Simulation summary

According to MACE-MPA-0 (machine-learned potential), orthorhombic Rh5Sc in No. 65 has a highest Γ-point phonon frequency of the simulation cell of 227.3 cm-1.
At the PET-MAD-S 1.6 (machine-learned potential) level, Fr2AsOCl3F2 in Cm shows a highest Γ-point phonon frequency of the simulation cell of 819.0 cm-1 and a Fr2AsOF5–Fr2AsOCl5 mixing energy (I4mm endmembers as reference) of 27.67 meV/atom.
According to DFT (r2SCAN), Tl2TaSI5 in I4mm has a highest Γ-point phonon frequency of the simulation cell of 482.5 cm-1.
At the r2SCAN+D3(BJ) level, Zn4Br7Cl in Fmm2 shows a highest Γ-point phonon frequency of the simulation cell of 271.6 cm-1 and a ZnCl2–ZnBr2 mixing energy (P42/nmc endmembers as reference) of 1.733 meV/atom.